SrAu2P [I-4m2] by DFT-LDA => density of states within about 0.2 eV of the Fermi energy 0.491 states/eV per atom, average vF 3.937 10⁵ m/s